According to DFT-PBEsol, Mg6S5Te (P3m1) has a density of 2.491 g/cm³, a mean distance to the nearest neighbour of 2.469 Å, a lattice constant a of 4.083 Å, a lattice constant c of 20.02 Å and a mean distance from the Mg site to its 4 nearest neighbours of 2.506 Å.